Computed values

crystal; space group; case; functional; result
RuSn2; I4/mcm; -; r2SCAN; energy below which phonons contribute half of the electrical resistivity at 77 K 9.4 meV
β-HfNBr; R-3m; electrons; r2SCAN + spin-orbit coupling; "maximum power factor divided by relaxation time at 300 K 13 ×10¹⁰ W/(m K² s); maximum power factor divided by relaxation time at 600 K 25 ×10¹⁰ W/(m K² s); maximum power factor divided by relaxation time at 900 K 38 ×10¹⁰ W/(m K² s)"
Ba2YbIrO6; Fm-3m; at 600 K; r2SCAN; "lattice thermal conductivity (k_L) 3.2 W/(m·K); monoisotopic lattice thermal conductivity 3.2 W/(m·K); lattice thermal conductivity at a crystallite size of 100 nm 2.7 W/(m·K); lattice heat diffusivity 1.1 mm²/s; isochoric volumetric heat capacity 2.75 MJ/(m³ K); heat-capacity-weighted phonon–phonon linewidth in per cent of frequency 3.5"
La-Mg-Pd compound LaMg2Pd; Cmcm; -; r2SCAN; "√⟨u_a²⟩ of La at 298 K 0.109 Å; square root of the b-axis mean-square displacement of La at 298 K 0.095 Å; rms displacement of La along c at 298 K 0.112 Å; √⟨u_a²⟩ of Mg at 298 K 0.107 Å; square root of the b-axis mean-square displacement of Mg at 298 K 0.109 Å; rms displacement of Mg along c at 298 K 0.103 Å"
strontium magnesium bismuth antimonide SrMg2BiSb; P3m1; at a temperature of 300 K; r2SCAN+rVV10; "Λ_median of heat-carrying phonons 42 nm; median velocity of the phonons responsible for heat conduction 1.7 km s⁻¹; median phonon lifetime (heat-carrying modes) 26 ps"
potassium sodium gallium arsenide K2NaGaAs2; Ibam; mobile electrons; HSE06 + spin-orbit coupling; "Seebeck coefficient at 300 K and a carrier concentration of 1e+18 cm⁻³ -258 uV/K; Seebeck coefficient at 300 K and a carrier concentration of 1e+19 cm⁻³ -100 uV/K; Seebeck coefficient at 300 K and a carrier concentration of 1e+20 cm⁻³ -86 uV/K; Seebeck coefficient at 300 K and a carrier concentration of 1e+21 cm⁻³ -71 uV/K"
yttrium gallium oxide Y4Ga2O9; P21/c; -; r2SCAN; "single-axis rms displacement u_rms (Y, 298 K) 0.069 Å; single-axis rms displacement u_rms (Ga, 298 K) 0.066 Å; single-axis rms displacement u_rms (O, 298 K) 0.085 Å"
post-perovskite CaSnO3; -; -; r2SCAN; "vibrational frequency with the highest IR intensity 318 1/cm; I_IR of the strongest band 788 km/mol; total IR intensity 3480 km/mol; highest polar longitudinal optical phonon frequency 725 1/cm"